{"formula": "β-Ga2O3", "case": "C_O–Hf_Ga center, charge -1, on the Ga site with 6 O at 1.94 to 2.08 Å and the O site with 4 Ga at 1.87 to 2.08 Å, atom: C with 3 Ga at 1.86 to 1.97 Å and 1 Hf at 2.10 Å, part of the defect", "xc": "r²SCAN", "ground-state partial charge on carbon from Bader analysis [e]": -1.66}
{"formula": "bare W(110) slab", "case": "C atom (in C5H7CuO2; bonded to O and 2 C, and to W of the surface) of the adsorbed product of the step Cu(acac)2 → Cu(acac)* + acac*, at a coverage of 0.88/nm²", "xc": "r²SCAN on r²SCAN+rVV10 geometries", "remark": "the product may have lower forms", "initial-state Bader charge of C (no core hole) [e]": 0.20, "Bader atomic charge q(C) in the core-hole final state, hole charge counted [e]": -0.56, "gain in QTAIM electron population of the adsorbate due to the core hole (exaggerates the charge transfer)": 0.84}